Calculations on an Al_Si-B_Si pair in zinc blende SiC (3C polytype, charge -1, spin 1/2, about Cs symmetry, nucleus: C with 4 Si at 1.88 to 1.89 Å, 2.97 Å from the atom with the most spin, mean of 2 alike) with HSE06 yield an isotropic ¹³C hyperfine coupling a of 7.07 MHz, an axial ¹³C hyperfine coupling b (A∥ = a + 2b) of 4.43 MHz, a net spin on the atom (in its Voronoi cell) of 0.039 electrons, a net s spin on the atom (in its PAW sphere) of 0.002 electrons and a net p spin on the atom (in its PAW sphere) of 0.024 electrons. With HSE06, we obtain for Be on C's site next to Mg on C's site in C [Fd-3m] (charge 0, spin 1, about C3v symmetry, nucleus: C with 4 C at 1.51 to 1.55 Å, 1.51 Å from the atom with the most spin, mean of 6 alike) an isotropic ¹³C hyperfine coupling a of -5.13 MHz, an axial ¹³C hyperfine coupling b (A∥ = a + 2b) of 1.42 MHz, a net spin on the atom (in its Voronoi cell) of 0.010 electrons, a net s spin on the atom (in its PAW sphere) of -0.001 electrons and a net p spin on the atom (in its PAW sphere) of 0.001 electrons.